Computed values

Crystal & Symmetry & System & Theory & Remark & CBM effective mass [m_0] & lab value \\
\hline
cubic LiI & - & - & LDA & - & 0.56 & - \\
trigonal ordered ZnS0.5Se0.5 & P3m1, No. 156 & +1% biaxial strain in the (0001) plane, other dimensions held & PBE & - & 0.13 & - \\
rhombohedral AgLiTa2O6 & R3, No. 146 & on the lattice of NaLiTa2O6 & PBEsol & - & 0.85 & - \\
tetragonal SnTi3Se8 & P-4, No. 81 & - & BLYP & doubtful: it relaxed to a cell whose proportions differ from the given one's by over 8% & 1.55 & - \\
GaAl2AsSb2 & Cm & - & r²SCAN+SOC & - & 0.20 & - \\
trigonal GaAlBN3 & P3m1, No. 156 & at 7.5 GPa & PBE & - & 0.41 & - \\
SnSiO4 & P-6m2 & on the lattice of GeSiO4 & PBEsol & - & 0.65 & - \\
MgSiO3 & R32 & -1.2% uniaxial strain along [1-100] & PBEsol+D3 & - & 0.37 & - \\
orthorhombic CdZnSSe & Pmm2, No. 25 & - & PBEsol & - & 0.10 & - \\
1T-HfS2 & - & -1.5% biaxial strain in the (0001) plane & LDA & - & 0.43 & - \\
tetragonal Pb2HfTiO6 & P4mm, No. 99 & -2% biaxial strain in the (001) plane & SCAN & doubtful & 1.06 & - \\
zincblende Si0.5Ge0.5 & - & +1.5% biaxial strain in the (001) plane, other dimensions held & GLLB-SC & doubtful: the result may have an error that comes from the set-up or the analysis & 0.29 & - \\
tetragonal LaYAl2O6 & I-42m, No. 121 & - & PBE & - & 0.64 & - \\
Mo2S3Te & Pmn21 & - & PBE+D3(BJ) & doubtful & 0.53 & - \\
MgAl2H8 & - & sheet, +1.5% biaxial strain in its plane & PBEsol & - & 0.39 & - \\
monoclinic Pb4SSe2Te & Pm, No. 6 & - & LDA & - & 0.34 & - \\
AuCl & - & sheet & PBE & - & 2.61 & - \\
kochkarite (PbBi4Te7) & - & - & PBE+D3(BJ) & - & 0.11 & electron mass = 0.29 m_e (298 K, effective carrier mass, strongly degenerate n-type, plasma-edge reflectivity) \\
defect chalcopyrite HgGa2Se4 & - & +2% biaxial strain in the (001) plane, other dimensions held & PBEsol & - & 0.10 & - \\
orthorhombic HfSn2SiO8 & Pmmm, No. 47 & +2% biaxial strain in the (001) plane & r²SCAN & - & 0.29 & - \\
monoclinic ordered WSe0.25S1.75 & Cm, No. 8 & - & GFN1-xTB (tight binding) & - & 0.63 & - \\
PbSrHf2O6 & P4mm & - & r²SCAN & - & 0.52 & - \\
monoclinic CuInW2O8 & C2/c, No. 15 & +2.4% biaxial strain in the (100) plane, other dimensions held & PBEsol & doubtful & 1.46 & - \\
monoclinic ZrPtS4 & P2/m, No. 10 & -1.5% uniaxial strain along [010] & PBE+D3(BJ) & - & 0.42 & - \\